Calculated properties

Task: estimate the r2SCAN+rVV10 result for tantalum trisulfide in P2$_1$/m (remark: doubtful: it includes the strain energy of another functional's geometry).
Answer: heat of formation -1.00 eV/atom

Q: What does MACE-MPA-0 (machine-learned potential) give for ordered Mg$_{0.5}$Cd$_{0.5}$GeO$_2$ in Pmm2?
A: The heat of formation is -1.45 eV/atom.

Q: What does r2SCAN+D4 give for As$_2$STe$_2$ in P2/m?
A: The heat of formation is 0.01 eV/atom.

Task: estimate the MACE-MPA-0 (machine-learned potential) result for Cs$_2$PbO$_2$ in P$\bar{1}$.
Answer: heat of formation -1.34 eV/atom

Task: estimate the PBEsol result for Ba$_2$SiSe$_2$S$_2$ in P2$_1$/m.
Answer: heat of formation -1.57 eV/atom

Q: What does PBEsol give for FeMoCo16 in C2/m?
A: The heat of formation is 0.04 eV/atom.

Task: estimate the r2SCAN result for LiK$_2$F$_6$ in P$\bar{6}$2m (remark: doubtful: a missing or small moment may come from starting with too little spin, or none).
Answer: heat of formation -1.73 eV/atom

Q: What does r2SCAN give for LaTa$_2$Fe$_3$ in P4/mmm (ferromagnetic configuration) (remark: doubtful: it includes the strain energy of another functional's geometry)?
A: The heat of formation is 0.20 eV/atom.

Q: What does HSE06 give for LaCuAuGa$_2$ in I$\bar{4}$m2?
A: The heat of formation is -0.60 eV/atom.

Q: What does PET-OMat-S (machine-learned potential) give for Co$_2$Pd$_3$Ni$_4$ in C2/m?
A: The heat of formation is 0.03 eV/atom.

Q: What does MACE-MPA-0 (machine-learned potential) give for Fe4Co8In3Ga in Pm-3m?
A: The heat of formation is 0.01 eV/atom.

Task: estimate the PET-OMat-S (machine-learned potential) result for MnFeCo$_6$ in Cmmm.
Answer: heat of formation 0.05 eV/atom